Task: estimate the HSE06 result for C on O's site next to Ti on Hf's site in HfZrO4 in Pc (polar orthorhombic phase, Hf and Zr in alternate (001) planes, charge -1, spin 1/2, on the O site with 2 Hf and 1 Zr at a mean 2.11 Å, about C1 symmetry, nucleus: Zr with 6 O at 2.03 to 2.32 Å and 1 C at 2.27 Å, 2.27 Å from the atom with the most spin) (remark: hardly checked against measurements for such a metal; this charge is never the stable one; the isotropic part is numerically unsure by about 3 MHz; the isotropic part lacks core polarization).
Answer: A(⁹¹Zr) principal value (smallest in magnitude) 0.67 MHz, intermediate-magnitude principal value of the ⁹¹Zr hyperfine tensor 1.14 MHz and ⁹¹Zr principal hyperfine coupling constant of largest magnitude -4.63 MHz

Task: estimate the HSE06 result for Ga on Zr's site next to a vacancy of O in monoclinic ZrO2 in P21/c (charge 0, spin 1/2, on the O site with 3 Zr at a mean 2.09 Å, about C1 symmetry, nucleus: Zr with 7 O at 2.06 to 2.29 Å, 3.4 Å from the atom with the most spin) (remark: hardly checked against measurements for such a metal; this charge is never the stable one; much of the isotropic part may be the PAW potential's error; the isotropic part is numerically unsure by about 3 MHz; the orbital term is left out, and may be large; the isotropic part lacks core polarization).
Answer: A(⁹¹Zr) principal value (smallest in magnitude) -8.90 MHz, intermediate-magnitude principal value of the ⁹¹Zr hyperfine tensor -9.72 MHz and ⁹¹Zr principal hyperfine coupling constant of largest magnitude -10.4 MHz

Q: What does HSE06 give for the vacancy–H complex (V_O–Hᵢ) in zircon (ZrSiO₄) (charge 0, spin 1/2, about Cs symmetry, nucleus: Zr with 7 O at 2.09 to 2.30 Å and 1 H at 2.36 Å, 3.76 Å from the atom with the most spin) (remark: hardly checked against measurements for such a metal; this charge is never the stable one; much of the isotropic part may be the PAW potential's error; the isotropic part is numerically unsure by about 3 MHz; the orbital term is left out, and may be large; the isotropic part lacks core polarization)?
A: The A(⁹¹Zr) principal value (smallest in magnitude) is 2.33 MHz, the intermediate-magnitude principal value of the ⁹¹Zr hyperfine tensor is 11.0 MHz and the ⁹¹Zr principal hyperfine coupling constant of largest magnitude is 26.5 MHz.